* SmInO3 [Pnma]: DFT-HSE06 (remark: 4f moments left out) magnetic moment 0.00 μB per atom
* Y2NpRu3 [P4/mmm]: DFT-r2SCAN (remark: the magnetic order is undecided) magnetic moment 0.00 μB per atom
* NbGe [Cmcm, #63]: DFT-r2SCAN magnetic moment 0.00 μB per atom
* Sr7Cu8ZnO16 [Fmm2]: r²SCAN+U magnetic moment 0.00 μB per atom